We ran HSE06@PBE on trigonal Ge2Sb2Se5 (space group P-3m1, trigonal) and found that its computed minimum direct energy gap is 0.452 eV.